ScAgGe (space group P-62m); r²SCAN; mean phonon frequency (Sc): 185 cm-1; mean phonon frequency (Ag): 111 cm-1; mean phonon frequency (Ge): 167 cm-1
tetragonal Y2Ge2O7; r²SCAN; mean phonon frequency (Y): 193 cm-1; mean phonon frequency (Ge): 302 cm-1; mean phonon frequency (O): 453 cm-1
Cu2SnSe2S (space group Cmc21); r²SCAN; mean phonon frequency: 152 cm-1; Debye temperature of the mean phonon frequency: 292 K; widest phonon gap: 25 cm-1; zero point energy: 28.3 meV/atom; isochoric specific heat at 298 K: 0.325 J/(g K)
MgHgSn2As4 (space group I-4); r²SCAN+rVV10; mean phonon frequency: 154 cm-1; Debye temperature of the mean phonon frequency: 295 K; widest phonon gap: 50 cm-1; zero point energy: 28.6 meV/atom; isochoric specific heat at 298 K: 0.247 J/(g K)
MoTe2 (space group P21/m); r²SCAN+rVV10; mean phonon frequency (Mo): 197 cm-1; mean phonon frequency (Te): 125 cm-1
AgScSeS (space group R3m); r²SCAN; mean phonon frequency (Ag): 65 cm-1; mean phonon frequency (Sc): 196 cm-1; mean phonon frequency (Se): 143 cm-1; mean phonon frequency (S): 242 cm-1
K3MnH5 (space group I4/mcm); r²SCAN; mean phonon frequency (K): 101 cm-1; mean phonon frequency (Mn): 133 cm-1; mean phonon frequency (H): 724 cm-1
Ag6BiF12 (space group P-1); r²SCAN; mean phonon frequency: 177 cm-1; Debye temperature of the mean phonon frequency: 339 K; widest phonon gap: 34 cm-1; zero point energy: 32.9 meV/atom; isochoric specific heat at 298 K: 0.404 J/(g K)
SrScAsH2 (space group Cmcm); r²SCAN; mean phonon frequency: 456 cm-1; Debye temperature of the mean phonon frequency: 875 K; widest phonon gap: 403 cm-1; zero point energy: 84.9 meV/atom; isochoric specific heat at 298 K: 0.402 J/(g K)
Ca3(BH4)3(BO3) (space group Cmc21); r²SCAN; mean phonon frequency (Ca): 183 cm-1; mean phonon frequency (H): 1319 cm-1; mean phonon frequency (B): 661 cm-1; mean phonon frequency (O): 475 cm-1
SnS (space group P-1); r²SCAN+rVV10; mean phonon frequency (Sn): 89 cm-1; mean phonon frequency (S): 198 cm-1
Sr3Fe2O7 (space group I4/mmm); r²SCAN+U; mean phonon frequency (Sr): 142 cm-1; mean phonon frequency (Fe): 290 cm-1; mean phonon frequency (O): 343 cm-1